{"formula": "Cl substituting for Al at the Σ7 (321)[-111] symmetric tilt grain boundary in CsCl-type RuAl", "case": "substituting on the most open Al site, one solute atom per 1.00 nm²", "xc": "DFT (r2SCAN)", "remark": "not checked against measurements", "segregation energy E_seg (zero: solute substituting in bulk RuAl, negative: bound) [eV]": -1.04}
{"formula": "Mn substituting for Ru at the coincidence interface of RuAl(110) with Ti-terminated TiN(111)", "case": "substituting on the most compressed Ru site, one solute atom per 1.64 nm², matched at 13:21 surface cells, rotated by 11.3°, TiN strained by 1.7% and -1.2%", "xc": "DFT (r2SCAN)", "remark": "not checked against measurements; an idealized interface, with no sites tried inside the TiN", "segregation energy E_seg (zero: solute substituting in bulk RuAl, negative: bound) [eV]": 0.25}
{"formula": "Si substituting for Ru at the coincidence interface of RuAl(110) with Si-terminated 3C-SiC(111)", "case": "substituting on the most compressed Ru site, one solute atom per 1.64 nm², matched at 13:20 surface cells, rotated by 16.1°, SiC strained by 0.8% and -1.3%", "xc": "DFT (r2SCAN)", "remark": "not checked against measurements; an idealized interface, with no sites tried inside the SiC; the host has moments that may be an artifact", "segregation energy E_seg (zero: solute substituting in bulk RuAl, negative: bound) [eV]": 0.16}